magnesiochromite (magnesium chromite), (331)-oriented surface / r²SCAN+U+rVV10 / surface energy 2.50 J/m2
quadruple perovskite YCu₃V₄O₁₂ / r²SCAN / bulk modulus 237 GPa
hexagonal Er₃CuSnS₇ (P6₃, #173) / r²SCAN+rVV10 / formation energy -1.67 eV/atom
trigonal TiAl₄C₄ (P-3m1, #164), (0001)-oriented surface / RPBE / adsorption energy of H by RPBE -0.29 eV
trigonal Sc₁₈Mo₂PoO₃₆ (P-3, #147) / r²SCANh / volume 11.4 Å³/atom
kotoite-type manganese orthoborate, (011)-oriented surface / r²SCAN+U / ionization energy 5.20 eV
hexagonal Nb₄InC₂As (P-6m2, #187) / r²SCAN / volume 15.1 Å³/atom
tetragonal In₂BiSb (I-42d, #122) / r²SCAN+rVV10 / volume 36.2 Å³/atom
tetragonal NaAgGa₂Al₈S₁₆ (I-4m2, #119) / HSE / volume 22.5 Å³/atom
cubic Mg₆SiO₈ (Fm-3m, #225) / a fit to the RPA's screening (on r²SCAN's bands) / inverse range of the screening 1.47 Å⁻¹
hexagonal GdNi₄B (P6/mmm, #191), (10-11)-oriented surface / r²SCAN / surface energy 2.09 J/m2
Ba2Sr6Ni (Fm-3m) / r²SCAN+rVV10 / formation energy 0.02 eV/atom
monoclinic Rh₈Sb₂₃ (Pm, #6), treated as non-magnetic / r²SCAN / density 7.50 g/cm³ / cohesive energy 3.64 eV/atom / states at Fermi level 0.225 per eV per atom
orthorhombic yttrium cobaltite / r²SCAN+U / density 6.35 g/cm³
rhombohedral Ti₂TaMo₂ (R-3m, #166), (11-20)-oriented surface / r²SCAN / work function 4.46 eV
tetragonal Er₂CoAl₄Ge₂ (I4/mmm, #139) / RPA on RPBE's orbitals, for r²SCAN's lowest face / surface energy by the RPA 1.20 J/m²
cubic BaCa₂₆O₂₇ (Fm-3m, #225) / r²SCAN0 / net magnetic moment 0.00 μB/atom
tetragonal CALYO (I4mm, #107) / r²SCAN / shear modulus 116 GPa / Young's modulus 287 GPa
tetragonal RbYS₄ (P4/nbm, #125) / r²SCAN+rVV10 / net magnetic moment 0.00 μB/atom
tetragonal Au₆InAl₂ (I4/mmm, #139), (114)-oriented surface / r²SCAN+rVV10 / work function 4.74 eV
orthorhombic RbCuHfS₃ (Cmcm, #63) / r²SCAN / shear modulus 30 GPa / Young's modulus 73 GPa
hexagonal Ti₃Ga₃C₅ (P6₃/mmc, #194) / r²SCAN / density 5.63 g/cm³ / energy above competing phases 290 meV/atom / cohesive energy 5.76 eV/atom / states at Fermi level 0.13 per eV per atom
ThCu4Zn2Al6 (Immm) / r²SCAN+rVV10 / net magnetic moment 0.00 μB/atom
Y2Ru2Al (Immm) / r²SCAN / calculated band gap 0.00 eV